La2O7Zr2 pyrochlore, Co at the Zr position, at the defect's most favorable μ limit by r²SCAN with HSE06 band edges (remark: further charges may be stable) → formation energy with the Fermi level at midgap 1.02 eV
GeO4Ti (Cmmm), interstitial Ti, at the defect's most favorable μ limit by r²SCAN with HSE06 band edges (remark: further charges may be stable) → formation energy with the Fermi level at midgap -1.67 eV
Ba3O9W2 (R-3c), F at the O position, Wyckoff position 18e (0.85, 0, 0.25), at the chemical potential limit most favorable to the defect by r²SCAN with HSE06 band edges (remark: further charges may be stable) → formation energy with the Fermi level at midgap -0.36 eV
Ga2O4Sr (P21/c), Cl at the O position, Wyckoff position 4e (0.19, 0.72, 0.42), at the chemical potential limit most favorable to the defect by r²SCAN with HSE06 band edges (remark: further charges may be stable) → formation energy with the Fermi level at midgap 0.32 eV
β-GaNaO2, Cl at the O position, at (0.11, 0.16, 0.44) on Wyckoff site 4a, growth optimized to form this defect by r²SCAN with HSE06 band edges → formation energy with the Fermi level at midgap 0.78 eV
ordered W0.5Mo0.5O3 (Amm2), Mo-on-W antisite, at the defect's most favorable μ limit by r²SCAN with HSE06 band edges → formation energy with the Fermi level at midgap 0.04 eV
Al4B6O15 (R3), Ni on Al's site, site 3a at 0 0 0, in the growth that favours it most by r²SCAN with HSE06 band edges → formation energy with the Fermi level at midgap -0.43 eV
ordered Cd0.75Zn0.25O (Pmn21), Mn at the Zn position, at the defect's most favorable μ limit by r²SCAN with HSE06 band edges (remark: further charges may be stable) → formation energy with the Fermi level at midgap -1.11 eV
fluoborite (BF3Mg3O3), F monovacancy, at the defect's most favorable μ limit by r²SCAN with HSE06 band edges → formation energy with the Fermi level at midgap 0.72 eV
ordered ZnSe0.5S0.5 (R3m), Mn at the Zn position, at (0, 0, 0) on Wyckoff site 3a, growth optimized to form this defect by r²SCAN with HSE06 band edges → formation energy with the Fermi level at midgap 0.27 eV
HfO2 (Pca21), W on Hf's site, in the growth that favours it most by r²SCAN with HSE06 band edges (remark: further charges may be stable) → formation energy with the Fermi level at midgap 0.77 eV
C6H5Cu2N5 (P21/c), H monovacancy, defect on 4e at 0.15, 0.18, 0.44, at the chemical potentials of the phases the host would decompose to by r²SCAN+rVV10 with HSE06 band edges → formation energy with the Fermi level at midgap 1.51 eV